Simulation summary

Formula & Space group & Case & Theory & Remark & Result \\
\hline
magnesium mercury cadmium sulfide MgHgCd$_2$S$_4$ & I$\bar{4}$2m, no. 121 & Li replacing Mg (Li$_\text{Mg}$) & r2SCAN+rVV10 with HSE06 band edges & - & (+/-) thermodynamic transition level above the valence band edge 0.62 eV; (+/-) thermodynamic transition level below the conduction band edge 1.59 eV \\
LaSe$_2$ (lanthanum diselenide) & P2$_1$/c, no. 14 & H interstitial defect (H$_\text{i}$), optimal growth conditions for forming the defect & r2SCAN+rVV10 with HSE06 band edges & - & formation energy (E$_F$ = E$_g$/2) 1.71 eV \\
In$_3$AsSe$_6$ & P$\bar{1}$, no. 2 & small electron polaron & r2SCAN+rVV10 & no self-trapped carrier was found & trapping energy 0.00 eV \\
strontium aluminum arsenide Sr$_5$Al$_2$As$_6$ & Pbam, no. 55 & (010) surface plane, outermost layer Sr, subsurface Sr and As & r2SCAN+rVV10 & - & work function φ 1.83 eV \\
LiPrO2 & P21/c & interstitial O, in the growth that favours it most & r2SCAN with HSE06 band edges & further charges may be stable & formation energy (E$_F$ = E$_g$/2) 1.46 eV \\
zinc-blende aluminum phosphide & - & P-on-Al antisite (P$_\text{Al}$) & r2SCAN with HSE06 band edges & - & number of unpaired electrons (q = +2) 0.00; number of unpaired electrons (q = +1) 1; number of unpaired electrons (q = 0) 0.00; number of unpaired electrons (q = -1) 1 \\
cadmium beryllium telluride CdBeTe$_2$ & I$\bar{4}$2d, no. 122 & H interstitial defect (H$_\text{i}$) & r2SCAN+rVV10 with HSE06 band edges & - & (+/-) thermodynamic transition level above the valence band edge 0.92 eV; (+/-) thermodynamic transition level below the conduction band edge 1.81 eV \\
Cu$_2$Al$_2$TeSe$_3$ & C2, no. 5 & Te vacancy (V$_\text{Te}$) & r2SCAN with HSE06 band edges & - & number of unpaired electrons (q = +2) 0.00; number of unpaired electrons (q = 0) 0.00; number of unpaired electrons (q = -1) 1; number of unpaired electrons (q = -2) 0.00 \\
BaGe$_4$O$_9$ (barium tetragermanate) & P321, no. 150 & Ge vacancy (V$_\text{Ge}$), Wyckoff site 6g, x = 0.15, y = 0.66, z = 0.59, growth conditions minimizing the defect's E$_{form}$ & r2SCAN with HSE06 band edges & The perfect crystal gains by a distortion that a defect or a carrier set off in another calculation, so it is probably unstable at 0 K, and these numbers are for the undistorted form & formation energy (E$_F$ = E$_g$/2) 5.39 eV \\
tantalum vanadium oxide TaVO$_5$ & P2$_1$/c, no. 14 & Ta vacancy (Vac$_\text{Ta}$), Wyckoff 4e, x = 0.44, y = 0.75, z = 0.8 & r2SCAN with HSE06 band edges & further charges may be stable & ZPL position for electron capture by a center of charge +3 1.85 eV; Franck–Condon shift for electron capture at charge +3 1.44 eV \\
Mg2PN3 & Cmc21 & (100) surface, ending in Mg over N & r2SCAN & - & surface energy 1.52 J/m2 \\
(001) scheelite gadolinium vanadate surface & - & outermost layer 2 O, subsurface GdV, from the bulk band edges & r2SCAN & - & VBM depth below vacuum 7.50 eV \\
Sc$_2$GeN & R$\bar{3}$m, no. 166 & neutral Ge vacancy (V$_\text{Ge}$), Ge-rich limit & r2SCAN & - & E$_f$ 1.79 eV \\
bixbyite indium oxide & - & Al–Al defect pair (Al$_\text{In}$–Al$_\text{In}$) & r2SCAN & - & binding energy of the complex (positive means attraction) for Al$_\text{In}$[0] + Al$_\text{In}$[0] → (Al$_\text{In}$–Al$_\text{In}$)[0] -0.29 eV \\
strontium lanthanum tungsten oxide SrLa$_2$WO$_7$ & P2$_1$/c, no. 14 & neutral O vacancy (V$_\text{O}$), in the oxygen-rich limit, 4e position at fractional coordinates 0.24, 0.16, 0.74 & r2SCAN & - & ΔE$_f$ without atomic relaxation 6.21 eV; change in total magnetization 0.0 Bohr magnetons \\
β-Ga2O3 & C2/m & Li on Ga's site next to Zn on Ga's site & PBE0 & the host may rearrange around Li_Ga–Zn_Ga(+1) & (+/0) thermodynamic transition level above the valence band edge 1.50 eV \\